Relaxed structures from a DFT study of interstitial Li at the As core of the perfect 60° dislocation in GaAs (F-43m)

They can include metastable forms and reference structures, such as a clean host or a free molecule. Learned potentials proposed many of the starting structures, and made any amorphous part.

The defect in the dipole's cell (As288Ga288Li, charge -1), relaxed in r2SCAN:
577
Lattice="18.9511 -19.7375 -0.8986 22.6495 19.7375 0.508 0 0 16.0337" pbc="T T T"
As 24.822 -0.431 -0.234
As 23.016 -3.708 0.004
Ga 18.342 -2.88 -0.005
Ga 25.324 -2.869 0.004
Ga 23.182 -6.171 0.136
As 16.104 -3.754 0.085
As 20.643 -16.858 0.206
Ga 23.017 -16.023 0.205
As 23.187 -13.558 0.233
As 25.605 -10.277 0.226
Ga 20.926 -9.451 0.219
As 20.874 -6.991 0.159
As 27.958 -6.919 0.201
Ga 16.268 -6.197 0.223
As 30.343 -3.435 0.177
Ga 16.122 -16.034 0.265
As 16.276 -13.579 0.325
Ga 25.549 -12.765 0.251
Ga 18.578 -12.739 0.264
As 18.622 -10.283 0.264
Ga 27.95 -9.433 0.269
Ga 30.301 -5.983 0.279
As 11.154 -0.673 0.289
Ga 14.067 -9.483 0.385
As 14.011 -7.059 0.389
Ga 11.644 -3.053 0.422
As 11.784 -10.293 0.512
Ga 32.878 -2.737 0.499
Ga 9.472 -6.386 0.62
As 7.158 -7.053 0.727
As 9.467 -4 0.732
As 40.43 -0.433 0.661
As 33.519 -0.317 0.727
Ga 35.921 0.443 0.68
As 36.466 2.867 0.835
Ga 5.155 -2.871 0.876
Ga 1.192 0.446 1.047
Ga 32.134 3.962 1.01
Ga 34.442 7.037 0.961
As 5.661 -0.447 1.077
Ga 8.053 0.306 1.064
As 8.817 2.729 1.14
As 32.129 6.354 1.064
As 29.897 3.112 1.161
Ga 29.813 10.275 1.167
Ga 11.412 3.566 1.251
As 11.32 6.064 1.253
Ga 13.674 6.947 1.336
Ga 27.562 7.078 1.251
As 13.664 9.459 1.279
As 27.52 9.497 1.265
Ga 25.325 13.587 1.345
Ga 25.452 3.742 1.411
As 18.409 6.152 1.414
As 25.314 6.188 1.356
Ga 20.716 6.983 1.409
As 20.67 9.443 1.381
Ga 16.009 10.281 1.354
Ga 22.973 10.281 1.356
As 23.024 12.737 1.384
As 16.067 12.765 1.358
Ga 18.425 13.562 1.401
As 25.492 16.038 1.423
As 16.266 2.832 1.462
As 23.215 2.86 1.507
Ga 18.569 3.688 1.498
As 18.625 16.024 1.46
Ga 20.993 16.868 1.471
As 14.445 -0.541 1.554
As 21.365 -0.441 1.747
Ga 16.683 0.385 1.666
Ga 23.622 0.42 1.73
As 28.274 -0.356 1.772
As 19.521 -3.716 2.021
Ga 21.799 -2.881 1.98
Ga 30.28 0.887 2.038
As 26.606 -3.654 2.05
Ga 14.943 -2.93 2.071
Ga 28.955 -2.764 2.116
Ga 19.533 -16.021 2.22
Ga 22.036 -12.733 2.238
As 22.091 -10.268 2.225
Ga 24.422 -9.452 2.221
As 17.421 -7.013 2.227
As 24.389 -6.978 2.156
Ga 19.7 -6.171 2.156
Ga 26.716 -6.132 2.181
Li 10.753 0.939 2.226
As 17.201 -16.881 2.256
As 19.708 -13.563 2.26
Ga 15.178 -12.732 2.344
As 29.119 -10.31 2.294
Ga 17.482 -9.461 2.274
As 31.478 -6.883 2.312
As 15.198 -10.296 2.374
Ga 12.87 -6.275 2.413
As 12.759 -3.857 2.402
Ga 10.638 -9.529 2.54
Ga 33.856 -6.117 2.458
As 34.022 -3.637 2.508
As 10.612 -7.128 2.599
Ga 36.452 -2.861 2.572
As 36.982 -0.432 2.673
Ga 39.354 0.422 2.675
Ga 6.067 -6.217 2.757
Ga 8.452 -3.149 2.783
Ga 32.573 0.718 2.772
As 6.144 -3.784 2.859
Ga 35.46 3.781 2.86
As 35.538 6.207 2.943
As 2.261 -0.412 3.048
As 33.169 3.079 2.982
As 8.982 -0.767 3.136
Ga 4.628 0.446 3.09
As 5.196 2.866 3.106
Ga 7.639 3.619 3.143
Ga 30.994 7.111 3.093
As 30.964 9.514 3.149
Ga 28.765 3.906 3.181
As 7.757 6.109 3.16
As 28.714 6.316 3.238
As 12.679 2.706 3.321
Ga 10.129 6.907 3.253
Ga 12.49 10.33 3.266
Ga 26.392 10.305 3.285
As 26.42 12.74 3.333
As 26.6 2.914 3.42
Ga 15.024 3.637 3.429
As 14.88 6.12 3.365
As 21.885 6.159 3.418
Ga 17.212 6.966 3.406
Ga 24.164 7.006 3.365
As 17.182 9.442 3.367
As 24.112 9.456 3.352
Ga 19.51 10.264 3.386
As 19.571 12.729 3.402
Ga 21.898 13.566 3.399
Ga 24.425 16.891 3.445
Ga 13.224 0.202 3.506
As 19.773 2.857 3.526
Ga 22.047 3.703 3.497
As 22.095 16.024 3.464
As 17.901 -0.446 3.718
Ga 20.164 0.411 3.712
Ga 27.048 0.496 3.727
As 24.821 -0.431 3.775
As 23.016 -3.708 4.013
Ga 18.342 -2.88 4.006
Ga 25.324 -2.869 4.013
Ga 23.182 -6.171 4.145
As 16.103 -3.753 4.095
As 20.641 -16.858 4.216
Ga 23.016 -16.022 4.216
As 23.186 -13.557 4.242
As 25.606 -10.276 4.235
Ga 20.926 -9.451 4.227
As 20.874 -6.991 4.168
As 27.958 -6.918 4.21
Ga 16.268 -6.196 4.231
As 30.343 -3.434 4.186
Ga 16.122 -16.033 4.274
As 16.276 -13.579 4.334
Ga 25.549 -12.765 4.261
Ga 18.578 -12.739 4.272
As 18.622 -10.283 4.273
Ga 27.95 -9.432 4.28
Ga 30.301 -5.982 4.287
Ga 14.068 -9.485 4.394
As 14.012 -7.06 4.4
Ga 11.643 -3.042 4.421
As 11.13 -0.658 4.422
As 11.784 -10.293 4.521
Ga 32.877 -2.737 4.508
Ga 9.473 -6.383 4.633
As 7.159 -7.053 4.737
As 40.428 -0.434 4.671
As 33.52 -0.317 4.735
Ga 35.922 0.443 4.688
As 9.468 -3.997 4.758
As 36.466 2.868 4.843
Ga 5.161 -2.858 4.893
Ga 32.134 3.962 5.018
Ga 34.442 7.037 4.97
As 5.693 -0.439 5.088
Ga 8.103 0.345 5.117
Ga 1.19 0.445 5.059
As 8.816 2.745 5.148
As 32.129 6.354 5.073
As 29.897 3.113 5.169
Ga 29.813 10.275 5.176
Ga 11.357 3.464 5.296
As 11.316 6.008 5.265
Ga 13.654 6.931 5.348
Ga 27.562 7.077 5.26
As 13.66 9.448 5.287
As 27.52 9.497 5.274
Ga 25.452 3.742 5.42
As 18.41 6.153 5.424
As 25.314 6.188 5.365
Ga 20.716 6.984 5.418
As 20.671 9.444 5.39
Ga 16.005 10.275 5.363
Ga 22.974 10.282 5.365
As 23.026 12.739 5.393
As 16.065 12.761 5.366
Ga 18.423 13.56 5.41
Ga 25.327 13.589 5.355
As 25.498 16.041 5.432
As 16.262 2.838 5.485
As 23.215 2.86 5.516
Ga 18.567 3.69 5.507
As 18.624 16.022 5.469
Ga 20.992 16.867 5.479
As 14.46 -0.54 5.604
Ga 16.697 0.396 5.679
Ga 23.621 0.42 5.738
As 21.363 -0.441 5.756
As 28.274 -0.356 5.78
As 19.521 -3.716 6.031
Ga 21.799 -2.881 5.989
Ga 30.28 0.887 6.043
As 26.606 -3.654 6.059
Ga 14.935 -2.945 6.085
Ga 28.954 -2.764 6.125
Ga 19.532 -16.021 6.229
Ga 22.036 -12.732 6.247
As 22.091 -10.267 6.234
Ga 24.422 -9.452 6.229
As 17.42 -7.012 6.236
As 24.389 -6.977 6.164
Ga 19.699 -6.171 6.165
Ga 26.716 -6.131 6.19
As 17.2 -16.881 6.265
As 19.708 -13.562 6.269
As 29.119 -10.314 6.301
Ga 17.481 -9.46 6.283
As 31.478 -6.885 6.32
Ga 15.178 -12.732 6.353
As 15.198 -10.296 6.383
Ga 12.868 -6.269 6.421
As 12.747 -3.853 6.412
Ga 10.638 -9.528 6.549
Ga 33.855 -6.117 6.466
As 34.022 -3.638 6.516
As 10.614 -7.129 6.61
Ga 36.452 -2.862 6.581
As 36.981 -0.432 6.682
Ga 39.352 0.422 6.684
Ga 6.07 -6.211 6.766
Ga 8.452 -3.097 6.805
Ga 32.572 0.718 6.779
As 6.153 -3.779 6.868
Ga 35.46 3.782 6.868
As 33.169 3.078 6.99
As 35.538 6.207 6.952
As 9.038 -0.732 7.12
As 2.266 -0.413 7.055
Ga 4.636 0.441 7.093
As 5.198 2.865 7.114
Ga 30.994 7.112 7.101
Ga 7.641 3.624 7.156
Ga 28.766 3.906 7.189
As 7.758 6.113 7.17
As 28.715 6.315 7.247
Ga 10.136 6.898 7.249
As 30.964 9.514 7.158
As 12.675 2.715 7.329
Ga 12.489 10.327 7.273
Ga 26.392 10.307 7.294
As 26.423 12.743 7.341
As 26.6 2.914 7.428
Ga 14.994 3.645 7.447
As 14.882 6.126 7.373
As 21.885 6.16 7.426
Ga 17.211 6.97 7.414
Ga 24.164 7.007 7.373
As 17.183 9.445 7.375
As 24.113 9.457 7.361
Ga 19.51 10.266 7.395
As 19.572 12.73 7.41
Ga 21.899 13.567 7.407
Ga 13.138 0.253 7.471
As 19.772 2.858 7.535
Ga 22.047 3.703 7.505
As 22.096 16.025 7.472
Ga 24.427 16.892 7.453
As 17.901 -0.444 7.732
Ga 20.164 0.411 7.722
Ga 27.048 0.497 7.735
As 24.822 -0.43 7.783
As 23.016 -3.708 8.021
Ga 18.339 -2.879 8.013
Ga 25.323 -2.869 8.021
As 16.101 -3.753 8.108
As 20.643 -16.858 8.224
Ga 23.018 -16.023 8.223
As 25.606 -10.275 8.243
Ga 20.926 -9.451 8.236
As 20.873 -6.991 8.176
As 27.958 -6.919 8.218
Ga 16.267 -6.196 8.241
Ga 23.182 -6.171 8.153
As 30.343 -3.435 8.194
Ga 16.122 -16.034 8.283
As 16.276 -13.579 8.343
As 23.187 -13.558 8.25
Ga 25.549 -12.763 8.268
Ga 18.578 -12.738 8.281
As 18.622 -10.283 8.282
Ga 27.951 -9.434 8.286
Ga 30.3 -5.983 8.295
Ga 14.067 -9.482 8.402
As 14.01 -7.058 8.407
Ga 11.639 -3.017 8.438
As 11.13 -0.644 8.415
As 11.784 -10.293 8.53
Ga 32.877 -2.737 8.516
Ga 9.472 -6.375 8.64
As 7.16 -7.052 8.745
As 40.43 -0.434 8.679
As 33.518 -0.317 8.744
Ga 35.92 0.443 8.697
As 9.469 -3.992 8.762
Ga 5.162 -2.857 8.898
As 36.466 2.867 8.852
Ga 32.134 3.962 9.027
Ga 34.442 7.037 8.979
As 5.702 -0.441 9.092
Ga 8.12 0.337 9.098
Ga 1.192 0.445 9.066
As 32.129 6.354 9.081
As 8.818 2.743 9.155
As 29.897 3.113 9.178
Ga 29.813 10.277 9.185
Ga 11.354 3.46 9.296
As 11.317 6.007 9.271
Ga 27.562 7.078 9.268
As 13.66 9.449 9.296
As 27.521 9.498 9.282
Ga 25.452 3.742 9.428
As 18.409 6.153 9.431
As 25.315 6.188 9.373
Ga 13.652 6.932 9.354
Ga 20.715 6.984 9.426
As 20.671 9.444 9.398
Ga 16.004 10.276 9.371
Ga 22.974 10.282 9.373
As 23.026 12.739 9.401
As 16.065 12.762 9.374
Ga 18.423 13.56 9.418
Ga 25.328 13.59 9.362
As 25.499 16.042 9.44
As 16.259 2.839 9.488
As 23.216 2.86 9.523
Ga 18.563 3.689 9.515
As 18.624 16.023 9.477
Ga 20.993 16.867 9.487
As 14.444 -0.537 9.576
Ga 16.676 0.393 9.688
Ga 23.622 0.42 9.747
As 21.365 -0.44 9.764
As 28.274 -0.355 9.789
As 19.519 -3.715 10.039
Ga 21.798 -2.881 9.997
As 26.606 -3.654 10.067
Ga 14.929 -2.926 10.093
Ga 28.954 -2.764 10.133
Ga 30.28 0.887 10.055
Ga 19.533 -16.021 10.236
As 22.091 -10.268 10.242
Ga 24.422 -9.453 10.239
As 17.419 -7.012 10.245
As 24.389 -6.978 10.173
Ga 19.699 -6.17 10.173
Ga 26.716 -6.131 10.197
As 17.201 -16.881 10.273
As 19.708 -13.563 10.277
Ga 22.037 -12.732 10.255
As 29.119 -10.313 10.308
Ga 17.481 -9.459 10.292
As 31.478 -6.883 10.328
Ga 15.178 -12.731 10.361
As 15.197 -10.294 10.391
Ga 12.868 -6.266 10.429
As 12.748 -3.852 10.418
Ga 33.855 -6.117 10.474
As 34.021 -3.637 10.524
Ga 10.638 -9.526 10.557
As 10.613 -7.126 10.616
Ga 36.452 -2.862 10.589
As 36.981 -0.432 10.69
Ga 39.353 0.422 10.691
Ga 6.071 -6.21 10.774
Ga 8.455 -3.097 10.808
Ga 32.572 0.718 10.789
As 6.155 -3.778 10.874
Ga 35.46 3.781 10.877
As 33.169 3.079 10.999
As 35.538 6.207 10.96
As 9.045 -0.731 11.117
As 2.268 -0.413 11.062
Ga 4.64 0.439 11.093
As 5.2 2.864 11.121
Ga 30.994 7.112 11.109
Ga 7.643 3.625 11.152
Ga 28.765 3.906 11.198
As 7.758 6.113 11.177
As 30.964 9.515 11.166
As 12.676 2.712 11.332
As 28.715 6.316 11.255
Ga 10.136 6.9 11.251
Ga 12.489 10.329 11.279
Ga 26.393 10.307 11.302
As 26.423 12.743 11.349
As 26.6 2.914 11.437
Ga 14.994 3.644 11.45
As 14.882 6.126 11.379
As 21.886 6.16 11.434
Ga 17.211 6.97 11.422
Ga 24.164 7.007 11.381
As 17.183 9.445 11.383
As 24.113 9.457 11.369
Ga 19.51 10.266 11.403
As 19.572 12.731 11.419
Ga 21.899 13.567 11.415
Ga 13.139 0.247 11.455
As 19.773 2.858 11.541
Ga 22.047 3.704 11.513
As 22.096 16.025 11.48
Ga 24.427 16.892 11.46
As 17.902 -0.443 11.734
Ga 20.164 0.412 11.728
Ga 27.048 0.496 11.743
As 24.822 -0.431 11.792
As 23.016 -3.708 12.029
Ga 18.337 -2.878 12.022
Ga 25.324 -2.869 12.029
As 16.099 -3.75 12.113
As 20.643 -16.859 12.232
Ga 23.018 -16.023 12.228
Ga 20.926 -9.451 12.244
As 20.874 -6.991 12.184
As 27.958 -6.917 12.226
Ga 16.266 -6.192 12.249
Ga 23.182 -6.171 12.161
As 30.343 -3.434 12.202
Ga 16.122 -16.033 12.291
As 23.187 -13.559 12.258
Ga 25.55 -12.768 12.277
Ga 18.578 -12.739 12.289
As 18.622 -10.283 12.29
As 25.606 -10.278 12.253
Ga 27.95 -9.431 12.292
Ga 30.3 -5.982 12.303
As 16.276 -13.579 12.35
Ga 14.067 -9.482 12.411
As 14.01 -7.057 12.415
Ga 11.641 -3.013 12.441
As 11.131 -0.641 12.42
As 11.785 -10.293 12.537
Ga 32.877 -2.737 12.524
Ga 9.472 -6.376 12.646
As 40.429 -0.434 12.686
Ga 35.921 0.443 12.705
As 7.16 -7.052 12.753
As 9.471 -3.992 12.766
As 33.519 -0.317 12.752
Ga 5.161 -2.859 12.902
As 36.466 2.868 12.86
Ga 32.134 3.963 13.035
Ga 34.442 7.037 12.987
As 5.703 -0.443 13.097
Ga 8.12 0.338 13.087
Ga 1.191 0.445 13.07
As 32.129 6.354 13.089
As 8.822 2.741 13.154
As 29.897 3.113 13.186
Ga 29.813 10.277 13.193
Ga 11.356 3.465 13.29
As 11.318 6.011 13.274
Ga 27.562 7.078 13.276
As 13.66 9.451 13.303
As 27.521 9.498 13.29
Ga 25.452 3.742 13.436
As 18.411 6.154 13.438
As 25.314 6.188 13.381
Ga 13.655 6.935 13.358
Ga 20.716 6.984 13.434
As 20.672 9.445 13.406
Ga 16.005 10.277 13.379
Ga 22.974 10.283 13.381
As 23.026 12.739 13.409
As 16.065 12.762 13.383
Ga 18.423 13.56 13.426
Ga 25.327 13.59 13.37
As 25.498 16.041 13.448
As 16.265 2.839 13.491
As 23.215 2.861 13.532
Ga 18.567 3.69 13.521
As 18.623 16.023 13.485
Ga 20.992 16.867 13.495
As 14.455 -0.537 13.571
Ga 16.686 0.393 13.692
As 21.364 -0.44 13.772
As 28.274 -0.356 13.797
Ga 23.621 0.42 13.755
As 19.521 -3.716 14.045
Ga 21.799 -2.881 14.005
As 26.606 -3.654 14.076
Ga 14.934 -2.925 14.103
Ga 28.955 -2.764 14.142
Ga 30.28 0.887 14.062
Ga 19.533 -16.021 14.244
Ga 24.422 -9.452 14.246
As 24.389 -6.978 14.181
Ga 19.699 -6.171 14.181
Ga 26.716 -6.132 14.206
As 17.201 -16.881 14.281
As 19.708 -13.563 14.285
Ga 22.036 -12.732 14.263
As 22.091 -10.268 14.25
As 29.118 -10.308 14.315
Ga 17.481 -9.46 14.299
As 17.42 -7.013 14.252
As 31.478 -6.883 14.337
Ga 15.178 -12.732 14.37
As 15.198 -10.296 14.399
Ga 12.869 -6.267 14.437
As 12.749 -3.85 14.423
Ga 33.856 -6.116 14.482
As 34.022 -3.637 14.532
Ga 10.639 -9.528 14.564
As 10.614 -7.128 14.622
Ga 36.452 -2.861 14.597
As 36.982 -0.431 14.699
Ga 39.353 0.422 14.7
Ga 6.07 -6.212 14.781
Ga 8.454 -3.104 14.806
Ga 32.573 0.718 14.797
As 6.153 -3.779 14.881
Ga 35.46 3.782 14.885
As 33.169 3.078 15.007
As 35.538 6.207 14.969
As 9.015 -0.73 15.123
As 2.263 -0.414 15.069
Ga 4.632 0.441 15.089
As 5.198 2.862 15.13
Ga 7.643 3.611 15.145
Ga 30.994 7.112 15.118
Ga 28.765 3.906 15.206
As 7.76 6.104 15.189
Ga 10.131 6.909 15.245
As 30.964 9.515 15.174
As 12.688 2.732 15.331
As 28.715 6.315 15.264
Ga 12.49 10.331 15.287
Ga 26.392 10.307 15.31
Ga 13.179 0.273 15.45
As 26.6 2.914 15.445
As 14.887 6.132 15.385
As 21.885 6.159 15.442
Ga 17.216 6.973 15.429
Ga 24.164 7.007 15.39
As 17.184 9.447 15.392
As 24.112 9.456 15.377
Ga 19.512 10.267 15.411
As 19.572 12.731 15.427
As 26.421 12.743 15.358
Ga 21.899 13.567 15.423
As 19.773 2.857 15.549
Ga 15.012 3.652 15.452
Ga 22.048 3.703 15.522
As 22.094 16.024 15.488
Ga 24.425 16.89 15.466
As 17.902 -0.446 15.742
Ga 20.164 0.411 15.738
Ga 27.048 0.496 15.752
